Calculations on wurtzite AlN with B on 8.33% of the cation sites, with the dopants filling adjacent basal planes in turn (stress-free, Al44B4N48 cell) with HSE06 hybrid DFT (remark: this method missed its lab check) yield a computed VBM–CBM gap (counting any defect levels) of 4.95 eV.

With HSE06 on r2SCAN+rVV10 geometries, we obtain for wurtzite GaN with Zn on 18.8% of the cation sites and compensating vacancies on 6.25% of the N sites (stress-free, one quasi-random Ga39Zn9N45 cell, uniform polarization reversal through the layered hexagonal structure) a computed VBM–CBM gap (at the transition state) of 1.39 eV.

Calculations on monoclinic HfO₂, space group P21/c, doped with yttrium (6.25% of cation sites) and containing 1.56% compensating oxygen vacancies (on a (001) polar-phase template at -3% epitaxial strain, in its own energetically favored orientation, one Hf₃₀Y₂O₆₃ quasirandom configuration) with HSE06 on r2SCAN+rVV10 geometries (remark: not checked against measurements) yield a computed VBM–CBM gap (counting any defect levels) of 5.10 eV.

Calculations on Hf₀.₅Zr₀.₅O₂:Gd,Ti (antipolar Pbca, Gd = 12.5% of cations, Ti = 6.25% of cations, compensating V_O = 3.12% of O sites) (relaxed lattice parameters and positions (zero stress), one Hf₁₃Zr₁₃Gd₄Ti₂O₆₂ SQS, no configurational averaging) with r2SCAN+rVV10 (remark: not checked against measurements; 4f levels left out) yield a computed VBM–CBM gap (counting any defect levels) of 3.15 eV.

With DD-PBE0 on r2SCAN+rVV10 geometries, we obtain for TiO₂ (rutile) (P1 film, (101) orientation, epitaxially clamped to MoO₂) (remark: not checked against measurements) a computed VBM–CBM gap of 3.38 eV.

Calculations on monoclinic ZrO₂, space group P21/c, doped with gadolinium (6.25% of cation sites) and containing 1.56% compensating oxygen vacancies (relaxed lattice parameters and positions (zero stress), one Zr₃₀Gd₂O₆₃ SQS, no configurational averaging) with HSE06 on r2SCAN+rVV10 geometries (remark: not checked against measurements; 4f levels left out) yield a computed VBM–CBM gap (counting any defect levels) of 5.19 eV.

With DD-PBE0 on r2SCAN+rVV10 geometries, we obtain for the perovskite polymorph of SrTiO₃ ((110) film, +3% epitaxial strain, Cc phase) (remark: not checked against measurements) a computed VBM–CBM gap of 3.79 eV.

Calculations on La-doped wurtzite GaN with La on 33.3% of cation sites ((0001) film, 0% biaxial strain, one Ga₃₂La₁₆N₄₈ SQS) with r2SCAN+rVV10 (remark: the same calculation in HSE06 missed its lab check) yield a computed VBM–CBM gap (counting any defect levels) of 1.50 eV.

Calculations on hexagonal 4H-DyAlO₃ (space group P31c, zero stress) with HSE06 on r2SCAN+rVV10 geometries (remark: not checked against measurements; the 4H hexagonal cell's phonons weren't tested; 4f levels left out) yield a computed VBM–CBM gap of 6.84 eV.

With HSE06 on r2SCAN+rVV10 geometries, we obtain for a (111) superlattice of perovskite SrTiO3 and LaAlO3 (3 and 1 cation planes in turn, stress-free, space group P1) (remark: not checked against measurements) a computed VBM–CBM gap of 3.97 eV.

Calculations on polar orthorhombic (Pca21) Hf0.5Zr0.5O2 with La on 6.25% of the cation sites and compensating vacancies on 1.56% of the O sites ((111) film at +2% biaxial strain, one quasi-random Hf15Zr15La2O63 cell) with DFT (PBEsol) (remark: not checked against measurements) yield a computed VBM–CBM gap (counting any defect levels) of 3.49 eV.

Calculations on Al₀.₇₅Sc₀.₂₅N:Gd (4.17 cat%), layered hexagonal structure with the layers fixed flat (relaxed lattice parameters and positions (zero stress), one Al₃₄Sc₁₂Gd₂N₄₈ SQS, no configurational averaging) with r2SCAN+rVV10 (remark: the same calculation in HSE06 missed its lab check; 4f levels left out) yield a computed VBM–CBM gap (counting any defect levels) of 2.06 eV.

With DFT (PBEsol), we obtain for cation–anion co-doped tetragonal ZrO₂ (P42/nmc) with La on 3.12% of cation sites and Cl on 1.56% of anion sites (relaxed lattice parameters and positions (zero stress), one Zr₃₁LaO₆₃Cl SQS, no configurational averaging) (remark: not checked against measurements; the tetragonal cell is distorted, and is tetragonal only on average) a computed VBM–CBM gap (counting any defect levels) of 3.96 eV.

Calculations on layered hexagonal (held flat) Al0.67Sc0.33N with Ga on 16.7% of the cation sites (clamped to the wurtzite phase's (0001) plane at +1% biaxial strain, one quasi-random Al24Sc16Ga8N48 cell) with HSE06 on r2SCAN+rVV10 geometries (remark: this method missed its lab check) yield a computed VBM–CBM gap (counting any defect levels) of 2.71 eV.

With DFT (PBEsol), we obtain for polar orthorhombic (Pca21) ZrO2 ((011) film at +2% biaxial strain) (remark: not checked against measurements) a computed VBM–CBM gap of 3.82 eV.

With DFT-LDA, we obtain for a (001) superlattice of perovskite SrTiO3 and BaTiO3 (1 and 1 cation planes in turn, stress-free, space group Cm) (remark: not checked against measurements) a computed VBM–CBM gap of 1.95 eV.

With DFT (PBEsol), we obtain for erbium-doped ZrO₂, antipolar orthorhombic phase (Pbca), 6.25% of cation sites doped, 1.56% of oxygen sites vacant as compensation (relaxed lattice parameters and positions (zero stress), one Zr₃₀Er₂O₆₃ SQS, no configurational averaging) (remark: not checked against measurements; 4f levels left out) a computed VBM–CBM gap (counting any defect levels) of 3.41 eV.

Calculations on Pca2₁ Hf₀.₅Zr₀.₅O₂ with 12.5% Ga on cation sites, compensated by vacancies on 3.12% of O sites (relaxed lattice parameters and positions (zero stress), one Hf₁₄Zr₁₄Ga₄O₆₂ SQS, no configurational averaging) with HSE06 on r2SCAN+rVV10 geometries (remark: not checked against measurements) yield a computed VBM–CBM gap (counting any defect levels) of 5.42 eV.

With optB86b-vdW, we obtain for a 5-layer stack of WSe2 in AbA BcB CbC BcB CbC stacking (sites labeled bottom to top, uppercase for anions and lowercase for cations) (remark: not checked against measurements) a computed VBM–CBM gap of 1.06 eV.

Calculations on (Zn, Hf)-codoped w-AlN with Zn on 8.33% and Hf on 8.33% of cation sites (relaxed lattice parameters and positions (zero stress), one Al₄₀Zn₄Hf₄N₄₈ SQS, no configurational averaging) with DFT (PBEsol) (remark: the same calculation in HSE06 missed its lab check) yield a computed VBM–CBM gap (counting any defect levels) of 2.51 eV.

Calculations on Mg/Hf co-doped rocksalt AlN with 16.7% Mg and 16.7% Hf on the cation sites (relaxed lattice parameters and positions (zero stress), one Al₃₂Mg₈Hf₈N₄₈ SQS, no configurational averaging) with HSE06 on r2SCAN+rVV10 geometries (remark: this method missed its lab check) yield a computed VBM–CBM gap (counting any defect levels) of 2.96 eV.

Calculations on (Zn, Hf)-codoped w-AlN with Zn on 8.33% and Hf on 8.33% of cation sites ((0001) film, -1% biaxial strain, one Al₄₀Zn₄Hf₄N₄₈ SQS) with r2SCAN+rVV10 (remark: the same calculation in HSE06 missed its lab check) yield a computed VBM–CBM gap (counting any defect levels) of 2.93 eV.

With HSE06 on r2SCAN+rVV10 geometries, we obtain for boron-doped wurtzite AlN, 25% of cation sites, column-ordered along the c direction (homogeneous ferroelectric switching via the layered hexagonal (h-BN-like) state, Al₃₆B₁₂N₄₈ supercell, zero external stress) a computed VBM–CBM gap (at the transition state) of 2.88 eV.

Calculations on (Na, Y)-codoped w-ZnO with Na on 8.33% and Y on 8.33% of cation sites (relaxed lattice parameters and positions (zero stress), one Zn₄₀Na₄Y₄O₄₈ SQS, no configurational averaging) with HSE06 hybrid DFT (remark: this method missed its lab check) yield a computed VBM–CBM gap (counting any defect levels) of 2.59 eV.

Calculations on the 180° DW on (010) in o-Hf₀.₅Zr₀.₅O₂ (Pca21) (with the tetragonal pattern reversed and the polar layers in register, which is locally Pbca, cations ordered in planes that alternate along c) with r2SCAN+rVV10 (remark: not checked against measurements) yield a computed VBM–CBM gap (of a single domain, on the supercell's k-mesh) of 4.51 eV, a computed VBM–CBM gap (with the walls, on the supercell's k-mesh) of 4.46 eV, a VBM position relative to the single-domain VBM of -0.01 eV and a conduction-band edge shift relative to a single domain of -0.06 eV.

With HSE06 hybrid DFT, we obtain for tetragonal P42/nmc HfO₂ with Ni substituting 6.25% of the cation sites and charge-compensating vacancies on 3.12% of the O sites (relaxed lattice parameters and positions (zero stress), one Hf₃₀Ni₂O₆₂ SQS, no configurational averaging) (remark: not checked against measurements; the tetragonal cell is distorted, and is tetragonal only on average) a computed VBM–CBM gap (counting any defect levels) of 4.98 eV.

Calculations on wurtzite AlN with Sc on 33.3% of the cation sites ((0001) film at +1% biaxial strain, one quasi-random Al32Sc16N48 cell) with HSE06 on r2SCAN+rVV10 geometries (remark: this method missed its lab check) yield a computed VBM–CBM gap (counting any defect levels) of 4.32 eV.

Calculations on a TiO₂/ZrO₂ superlattice (rutile phase, (100) stacking) (bilayer period of 1 + 3 cation planes, mechanically free, symmetry P2) with DD-PBE0 on r2SCAN+rVV10 geometries (remark: not checked against measurements) yield a computed VBM–CBM gap of 4.67 eV.

Calculations on α-PbO2-type TiO2 with 2 Gd for Ti and 1 O vacancy in 16 formula units (lowest arrangement found, stress-free, space group P1) with HSE06 on r2SCAN+rVV10 geometries (remark: not checked against measurements; the α-PbO2-type cell is partly reconstructed; the α-PbO2-type cell's phonons weren't tested; 4f levels left out) yield a computed VBM–CBM gap of 4.19 eV.

With DFT (PBEsol), we obtain for (B, Y)-codoped w-AlN with B on 8.33% and Y on 8.33% of cation sites (relaxed lattice parameters and positions (zero stress), one Al₄₀B₄Y₄N₄₈ SQS, no configurational averaging) (remark: the same calculation in HSE06 missed its lab check) a computed VBM–CBM gap (counting any defect levels) of 3.29 eV.

Calculations on tetragonal (P42/nmc) HfO2 with Si on 6.25% of the cation sites (clamped to the polar phase's (111) plane at +3% biaxial strain, in its own lowest orientation, one quasi-random Hf30Si2O64 cell) with HSE06 on r2SCAN+rVV10 geometries (remark: not checked against measurements; the tetragonal cell is distorted, and is tetragonal only on average) yield a computed VBM–CBM gap (counting any defect levels) of 6.13 eV.

Calculations on TiO₂ (rutile) ((100) film at -3% biaxial strain, space group Pnnm) with DFT (PBEsol) (remark: not checked against measurements) yield a computed VBM–CBM gap of 2.10 eV.